Computed values

1. tetragonal Pt7CuGe2 [I4/mmm]: r2SCAN interband ε2 (0.5 eV) 102, interband ε2 (0.75 eV) 79, interband ε2 (1 eV) 47, interband ε2 (1.25 eV) 30, interband ε2 (1.5 eV) 23, interband ε2 (2 eV) 20
2. monoclinic Pt3Cu5 [C2/m]: r2SCAN interband ε2 (0.5 eV) 73, interband ε2 (0.75 eV) 38, interband ε2 (1 eV) 29, interband ε2 (1.25 eV) 25, interband ε2 (1.5 eV) 22, interband ε2 (2 eV) 18
3. Mg5In2 [Ibam]: r2SCAN interband ε2 (3 eV) 8.4, interband ε2 (5 eV) 1.4
4. tetragonal BaMg2AuGa [I4mm]: r2SCAN interband ε2 (0.5 eV) 46, interband ε2 (0.75 eV) 32, interband ε2 (1 eV) 31, interband ε2 (1.25 eV) 36, interband ε2 (1.5 eV) 23, interband ε2 (2 eV) 17
5. hexagonal TiRhIr [P6_3/mmc]: r2SCAN interband ε2 (3 eV) 38, interband ε2 (5 eV) 10
6. Ca2Pd6B [P4/mmm]: r2SCAN interband ε2 (0.5 eV) 21, interband ε2 (0.75 eV) 20, interband ε2 (1 eV) 26, interband ε2 (1.25 eV) 40, interband ε2 (1.5 eV) 29, interband ε2 (2 eV) 20
7. monoclinic BaIn2Sn3 [C2/m]: r2SCAN interband ε2 (3 eV) 13, interband ε2 (5 eV) 3.5
8. SrLa4As5 [Immm]: r2SCAN+rVV10 interband ε2 (0.5 eV) 16, interband ε2 (0.75 eV) 5.4, interband ε2 (1 eV) 6.0, interband ε2 (1.25 eV) 7.2, interband ε2 (1.5 eV) 7.5, interband ε2 (2 eV) 5.8